- (0001) Sc4Co2Cu surface (R-3m, #166), 7.0 Å thick layer: PBEsol surface energy 1.15 J m-2
- Pd8In2Bi (P4/mmm, #123), neutral In_i, 33-atom supercell: PBEsol electronic density of states near the Fermi level (within about 0.4 eV) 0.375 states/eV per atom
- Hf3Mn3GaSb2 (P-62m, #189): PBEsol formation energy per atom -0.01 eV atom⁻¹
- Cu8AgPd5In6Sn4 (Pm, #6): HSE06 (remark: doubtful: it includes the strain energy of another functional's geometry) ΔE_mix vs. R3m Cu4Ag3In3Sn2 and R3m Cu4Pd3In3Sn2 -2.844 meV/atom
- Cs2RuCl2Br4 (I4/mmm, #139), neutral V_Cl, supercell size: 36 atoms, reference: pure elements: MS1 (remark: doubtful: it includes the strain energy of another functional's geometry) energy of formation 1.66 eV
- Fr2RbLuF6 (Fm-3m), (110) surface, 13.6 Å film: PBEsol electron affinity χ 1.70 eV
- SrCa2Zn2Si2 (R-3m), (11-20) surface, 6.3 Å film: PBEsol electronic density of states near the Fermi level (within about 0.2 eV) 0.610 states/eV per atom
- Ni6ZnCdO14 (R3): GAM average volume per atom 11.6 Å^3/atom
- HfTi3CN2 (P1, #1): HISS (remark: doubtful: it includes the strain energy of another functional's geometry) ΔE_mix vs. P1 Hf4CN2 and P1 Ti4CN2 29.07 meV/atom
- (111) ordered W0.5Mo0.5 surface (Fd-3m, #227), 14.5 Å thick layer: EAM (force field) surface energy 3.31 J m-2
- (100) Zr2Zn3 surface (Fdd2, #43), 9.3 Å thick layer: r2SCAN+rVV10 electronic density of states near the Fermi level (within about 0.2 eV) 1.151 states/eV per atom
- (010) Au6Ag2Ge surface (Cmmm, #65), 7.0 Å thick layer: r2SCAN+SOC surface energy 1.02 J m-2
- Ag3AuSe2 (I4_132, #214), Hg_Au, on 1 of 4 sublattice sites: optB86b-vdW (remark: doubtful: it includes the strain energy of another functional's geometry) ΔE_sub 0.42 eV
- RuFeP2 (Pmc2_1, #26), neutral N_i, supercell size: 32 atoms, reference: pure elements: PBEsol energy of formation 2.43 eV
- Mg5Bi (R32), (10-10) surface, 9.6 Å film: MACE-MPA-0 (machine-learned potential) surface energy 0.51 J m-2
- Zr2PdAl3 (P6_3/mmc, #194): r2SCAN lattice parameter a 5.355 Å, c-axis length 8.350 Å, crystallographic density Dx 5.923 g/cc, mean nearest-neighbour distance 2.750 Å, minimum atomic pair distance r_min 2.613 Å
- (001) Ta3Ga2N surface (P4_132, #213), 5.2 Å thick layer: PBEsol electronic density of states near the Fermi level (within about 0.2 eV) 0.727 states/eV per atom
- Ta6RhPt5 (Immm, #71): HSE06 calculated Eg 0.00 eV
- AgAl7 (Fm-3m, #225), Pd_Ag, on 1 of 4 sublattice sites: rVV10 ΔE_sub -1.58 eV
- TaSnS3Se (P3m1), neutral S vacancy (site 2 of 3), 24-atom cell, from the pure elements: MACE-MPA-0 (machine-learned potential) (remark: doubtful: it includes the strain energy of another functional's geometry) energy of formation 1.18 eV
- BaCa2Mg (P4/mmm, #123): mBEEF (remark: doubtful: it includes the strain energy of another functional's geometry) formation energy per atom 0.01 eV atom⁻¹
- Cs2UI4Br2 (I4/mmm, #139): rMS-RPBEl (remark: doubtful: it includes the strain energy of another functional's geometry) ΔE_mix vs. Fm-3m Cs2UBr6 and Fm-3m Cs2UI6 -15.86 meV/atom
- Ta5Sb4 (I4/m, #87), neutral V_Ta (12-fold site), 27-atom supercell: HSE06 electronic density of states near the Fermi level (within about 0.4 eV) 0.382 states/eV per atom
- MgIn2GeN4 (I-42m), Zn substituting for Mg, 1 in 4: r2SCAN lattice parameter a 4.822 Å, c-axis length 9.321 Å, mean dopant-site bond length (CN = 4) 2.100 Å, relative change in volume per atom -0.389 %